{"compound": "AlCaGa3", "space_group": "I4mm", "system": "Vac_Ca^0 defect, 25-atom cell, from the pure elements", "method": "DFT (r2SCAN)", "energy of formation [eV]": 2.57}
{"compound": "GaIn2N5Sc2", "space_group": "R-3m", "system": "Vac_N^0 defect (next to 6 In), 30-atom cell, from the pure elements", "method": "r2SCAN+rVV10", "energy of formation [eV]": 2.55}
{"compound": "Ge2La2Pd5", "space_group": "P4/mmm", "system": "Vac_Pd^0 defect (12-fold site), 36-atom cell, from the pure elements", "method": "DFT (r2SCAN)", "energy of formation [eV]": 1.06}
{"compound": "Cu4La3P4", "space_group": "Immm", "system": "O_i^0 defect, 33-atom cell, from the pure elements", "method": "MACE-MPA-0 (machine-learned potential)", "remark": "doubtful: it relaxed to a cell whose proportions differ from the given one's by over 8%", "energy of formation [eV]": -3.70}
{"compound": "Al4Co5Mn", "space_group": "P4/mmm", "system": "Vac_Co^0 defect (site 1 of 3), 40-atom cell, from the pure elements", "method": "DFT (r2SCAN)", "energy of formation [eV]": 1.45}
{"compound": "NbWCo6", "space_group": "P-6m2", "system": "neutral C interstitial, 24-atom cell, from the pure elements", "method": "DFT (PBEsol)", "energy of formation [eV]": 0.67}
{"compound": "IrNi2PdSi2", "space_group": "P4mm", "system": "Pd_Ni^0 defect, 24-atom cell, from the pure elements", "method": "DFT (PBEsol)", "energy of formation [eV]": 0.49}
{"compound": "C3Ti5V", "space_group": "Cmmm", "system": "Va_Ti^0 defect (site 3 of 4), 36-atom cell, from the pure elements", "method": "DFT (LDA)", "remark": "doubtful: it includes the strain energy of another functional's geometry", "energy of formation [eV]": 5.28}
{"compound": "C2FeY2", "space_group": "C2/m", "system": "Vac_C^0 defect (next to 2 Fe), 30-atom cell, from the pure elements", "method": "DFT (r2SCAN)", "remark": "doubtful", "energy of formation [eV]": 1.21}
{"compound": "Ga6Al2NP7", "space_group": "Pm", "system": "neutral Ga vacancy (site 6 of 6), 32-atom cell, from the pure elements", "method": "hybrid DFT (HSE06)", "remark": "doubtful: it includes the strain energy of another functional's geometry", "energy of formation [eV]": 5.50}
{"compound": "GaAl5P4As2", "space_group": "Cm", "system": "neutral Ga-on-As antisite (next to 2 Al and 2 Ga), 36-atom cell, from the pure elements", "method": "DFT (LDA)", "remark": "doubtful: it includes the strain energy of another functional's geometry", "energy of formation [eV]": 2.63}
{"compound": "CdMgO7Zn5", "space_group": "R3m", "system": "Vac_O^0 defect (site 2 of 7), 42-atom cell, from the pure elements", "method": "r2SCAN+D3(BJ)-ATM", "energy of formation [eV]": 4.21}
{"compound": "ordered AlP0.75As0.25", "space_group": "Amm2", "system": "Vac_P^0 defect (site 2 of 4), 32-atom cell, from the pure elements", "method": "DFT (PBEsol)", "energy of formation [eV]": 4.02}
{"compound": "Pt3Au2Cu4", "space_group": "C2/m", "system": "neutral Pt vacancy (next to 3 Au, 6 Cu and 3 Pt), 36-atom cell, from the pure elements", "method": "hybrid DFT (HSE06)", "remark": "doubtful: it includes the strain energy of another functional's geometry", "energy of formation [eV]": 1.02}
{"compound": "Ga2InRuSc4", "space_group": "R-3m", "system": "Vac_Ru^0 defect, 32-atom cell, from the pure elements", "method": "DFT (r2SCAN)", "energy of formation [eV]": 1.42}
{"compound": "InAl5Sb6", "space_group": "P3m1", "system": "neutral Sb vacancy (site 4 of 6), 48-atom cell, from the pure elements", "method": "DFT (PBEsol)", "energy of formation [eV]": 3.13}
{"compound": "HgGeF6", "space_group": "R-3", "system": "neutral Li interstitial, 32-atom cell, from the pure elements", "method": "DFT (LDA)", "remark": "doubtful: it includes the strain energy of another functional's geometry", "energy of formation [eV]": -3.32}
{"compound": "Nb3SeTe7W", "space_group": "Cm", "system": "Vac_Te^0 defect (site 3 of 7), 36-atom cell, from the pure elements", "method": "r2SCAN+rVV10", "energy of formation [eV]": 2.68}
{"compound": "InSbTe2", "space_group": "P4/mmm", "system": "Sb_In^0 defect, 32-atom cell, from the pure elements", "method": "r2SCAN+SOC", "remark": "doubtful: it includes the strain energy of another functional's geometry", "energy of formation [eV]": 1.03}
{"compound": "MgSe2TeZn2", "space_group": "P3m1", "system": "Vac_Te^0 defect (next to 3 Mg and 1 Zn), 48-atom cell, from the pure elements", "method": "r2SCAN+SOC", "remark": "doubtful: it includes the strain energy of another functional's geometry", "energy of formation [eV]": 3.06}
{"compound": "In3Al3As4Sb2", "space_group": "Cm", "system": "neutral As vacancy (site 2 of 4), 36-atom cell, from the pure elements", "method": "AM05", "remark": "doubtful: it includes the strain energy of another functional's geometry", "energy of formation [eV]": 2.60}
{"compound": "AlGa2P3", "space_group": "P-4m2", "system": "Vac_Ga^0 defect (site 2 of 3), 48-atom cell, from the pure elements", "method": "DFT (PBEsol)", "energy of formation [eV]": 4.44}
{"compound": "NiNbGe2", "space_group": "P4/nmm", "system": "neutral Ge vacancy (4-fold site), 32-atom cell, from the pure elements", "method": "hybrid DFT (HSE06)", "remark": "doubtful: it includes the strain energy of another functional's geometry", "energy of formation [eV]": 3.33}
{"compound": "GeO2", "space_group": "Pna2_1", "system": "H_i^0 defect, 24-atom cell, O-rich", "method": "hybrid DFT (HSE06)", "remark": "doubtful: it includes the strain energy of another functional's geometry", "energy of formation [eV]": 2.22}
{"compound": "Ba2CuSr2", "space_group": "P4/mmm", "system": "Vac_Cu^0 defect, 30-atom cell, from the pure elements", "method": "hybrid DFT (HSE06)", "remark": "doubtful: it includes the strain energy of another functional's geometry", "energy of formation [eV]": -0.03}
{"compound": "Pd9Te2Ti", "space_group": "P4/mmm", "system": "Vac_Te^0 defect, 24-atom cell, from the pure elements", "method": "r2SCAN+rVV10+SOC", "remark": "doubtful: it includes the strain energy of another functional's geometry", "energy of formation [eV]": 1.97}
{"compound": "AsMo2S2", "space_group": "P-1", "system": "S_As^0 defect, 30-atom cell, from the pure elements", "method": "r2SCAN+D3(BJ)-ATM", "remark": "doubtful: it includes the strain energy of another functional's geometry", "energy of formation [eV]": -0.82}
{"compound": "C3Ta2Zr", "space_group": "C2/c", "system": "Vac_Ta^0 defect (site 1 of 2), 36-atom cell, from the pure elements", "method": "r2SCAN+SOC", "remark": "doubtful: it includes the strain energy of another functional's geometry", "energy of formation [eV]": 5.07}
{"compound": "CGeNbZr", "space_group": "P-3m1", "system": "Nb_Ge^0 defect, 32-atom cell, from the pure elements", "method": "PET-MAD-S 1.6 (machine-learned potential)", "energy of formation [eV]": 2.72}
{"compound": "Cs2MgPb", "space_group": "Cmcm", "system": "Pb_Mg^0 defect, 32-atom cell, from the pure elements", "method": "PET-OMat-S+D3(BJ) (machine-learned potential)", "energy of formation [eV]": 0.20}
{"compound": "Cd2HgSe2Te", "space_group": "Cm", "system": "Vac_Te^0 defect, 36-atom cell, from the pure elements", "method": "DFT (PBEsol)", "energy of formation [eV]": 1.82}
{"compound": "S2Se5Zn7", "space_group": "Cm", "system": "Vac_Zn^0 defect (site 6 of 7), 42-atom cell, from the pure elements", "method": "DFT (PBEsol)", "energy of formation [eV]": 3.84}